Computed values

[MACE-MPA-0 (machine-learned potential)] orthorhombic Al5TaTi2 (space group Pmm2): GH = 74.41 GPa, Hill-averaged Young's modulus = 189.6 GPa, Poisson's ratio (Hill) = 0.274, longitudinal sound velocity vl (polycrystalline) = 6.695 km/s, transverse elastic wave velocity in the polycrystal = 3.737 km/s, Debye temperature from elastic constants = 491.2 K
[DFT (LDA)] r-boron nitride, -1% biaxial strain in the (0001) plane: lowest Γ-point phonon frequency excluding acoustic modes (imaginary reported as negative) = 715.5 cm-1